Simulation summary

compound  symmetry  functional  calculated DD-RSH-CAM minimum direct gap minus fundamental gap [eV]
Cs$_{2}$NaGaAs$_{2}$  Ibam, No. 72  DD-RSH-CAM with spin-orbit coupling  0.06
thallium fluoride-I  -  DD-RSH-CAM with spin-orbit coupling  0.12
KBeBO$_{3}$  C2/m, No. 12  DD-RSH-CAM  0.00
CdZnGeSe4  I-4  DD-RSH-CAM with spin-orbit coupling  0.00
BaHgSiTe$_{4}$  I$\bar{4}$, No. 82  DD-RSH-CAM with spin-orbit coupling  0.00
NH$_{4}$SnF$_{3}$  Cm, No. 8  DD-RSH-CAM with spin-orbit coupling  0.92
RbAgSe  Cmcm  DD-RSH-CAM with spin-orbit coupling  0.50
SbOCl (antimony oxychloride)  C2/m, No. 12  DD-RSH-CAM with spin-orbit coupling  0.00
ordered Cd$_{0.5}$Zn$_{0.5}$SiAs$_{2}$  I$\bar{4}$, No. 82  DD-RSH-CAM with spin-orbit coupling  0.00
RbCaSb  P4/nmm, No. 129  DD-RSH-CAM with spin-orbit coupling  0.05
In(SH)S  R3m, No. 160  DD-RSH-CAM with spin-orbit coupling  0.11
CsBaSb  Pnma  DD-RSH-CAM with spin-orbit coupling  0.00
KICl$_{2}$ (potassium dichloroiodate)  Pa$\bar{3}$, No. 205  DD-RSH-CAM with spin-orbit coupling  0.05
Ga6S7  P3m1  DD-RSH-CAM with spin-orbit coupling  0.11